Sb in R-3m; r²SCAN+D4; energy of formation 0.0 eV/atom; vs experiment: Sb (amorphous, IV, explosive): formation enthalpy = 2.54 kcal/mol (298 K, relative to crystalline Sb III)
Zr2PtSb4 in P21/m; r²SCAN+rVV10; energy of formation -0.6 eV/atom
NaZnBi in Pnma; r²SCAN+rVV10; energy of formation -0.3 eV/atom
Nb1 Ni2 O5 in I4mm; r²SCAN+U; energy of formation -1.7 eV/atom
Cu2Co3O5 in P3m1; r²SCAN+U; energy of formation -1.0 eV/atom
Er1 O5 Sb1 Zr1 in P2_1/c; r2SCAN; energy of formation -3.1 eV/atom
Ir5 Mn8 Ti1 in Cmmm; r2SCAN; energy of formation -0.5 eV/atom
Cu1 Li3 S3 Sr1 in R3m; r2SCAN; energy of formation -1.5 eV/atom
MgCr2Si2 in I4/mmm; r2SCAN; energy of formation 0.0 eV/atom
Cr1 Mn6 O7 in C2/m; r²SCAN+U; energy of formation -1.9 eV/atom
Ag2 Mo1 Pd1 in P2_1/m; r2SCAN; energy of formation 0.1 eV/atom
MgZnBeS3 in Pna21; r²SCAN+rVV10; energy of formation -1.3 eV/atom
Ni1 O6 Sc3 in Ibca; r²SCAN+U; energy of formation -3.1 eV/atom
In1 Ir2 Y1 in Fm-3m; r2SCAN; energy of formation -0.6 eV/atom
V1 Zn1 Zr1 in Imma; r2SCAN; energy of formation -0.2 eV/atom
Ca3 O5 Sr2 in P-3m1; r2SCAN; energy of formation -3.1 eV/atom